Simulation summary

HSE run on HfTiMoPd [P4mm], (110) facet, d_slab = 6.8 Å finished: electronic DOS in a window of about ±0.2 eV centered on the Fermi energy = 0.531 states/eV per atom
GGA-PBEsol run on Au6Sn2Bi [C2/c], (001) facet, d_slab = 3.5 Å finished: electronic DOS in a window of about ±0.2 eV centered on the Fermi energy = 0.497 states/eV per atom